Task: estimate the DFT-r2SCAN result for BaLaCoO4 [Cmmm, #65] (remark: the magnetic order is undecided).
Answer: net magnetization 0.00 μ_B/atom

Q: What does DFT-r2SCAN give for Ta9B4C7 [R-3m, #166]?
A: The net magnetization is 0.00 μ_B/atom.

Q: What does DFT-PBE give for BaPt2Si2 [P4/nmm, #129]?
A: The net magnetization is 0.00 μ_B/atom.

Task: estimate the r2SCAN+rVV10 result for Pb3Re2O8F4 [C2].
Answer: net magnetization 0.00 μ_B/atom

Task: estimate the r2SCAN+rVV10 result for RaMn2As2 [I4/mmm, #139].
Answer: net magnetization 0.00 μ_B/atom

Task: estimate the r2SCAN+rVV10 result for PbICl (lead chloroiodide) [Pnma, #62].
Answer: net magnetization 0.00 μ_B/atom

Task: estimate the DFT-r2SCAN result for Ni3SnN [Pm-3m, #221].
Answer: net magnetization 0.00 μ_B/atom

Task: estimate the DFT-r2SCAN result for TlBa2SbO6 [P-3m1, #164].
Answer: net magnetization 0.00 μ_B/atom

Q: What does DFT-r2SCAN give for RbAsS2 [R-3m, #166]?
A: The net magnetization is 0.00 μ_B/atom.

Q: What does r2SCAN+rVV10 give for SiP2 (silicon diphosphide) [Pnnm, #58]?
A: The net magnetization is 0.00 μ_B/atom.

Task: estimate the DFT-r2SCAN result for LiBH4 (lithium tetrahydridoborate) [P2_1, #4].
Answer: net magnetization 0.00 μ_B/atom

Task: estimate the r2SCAN+U result for MoO3 (molybdic anhydride) [P4/nmm, #129].
Answer: net magnetization 0.00 μ_B/atom

Q: What does DFT-r2SCAN give for CrBrCl [Pmn2_1, #31]?
A: The net magnetization is 1.33 μ_B/atom.

Q: What does r2SCAN+D4 give for NHCl4 [P2_1/m, #11]?
A: The net magnetization is 0.00 μ_B/atom.

Task: estimate the r2SCAN+rVV10 result for NaLiPb2F6 [R3].
Answer: net magnetization 0.00 μ_B/atom

Task: estimate the r2SCAN+rVV10 result for YbI2 (ytterbium diiodide) [P6_3mc, #186].
Answer: net magnetization 0.00 μ_B/atom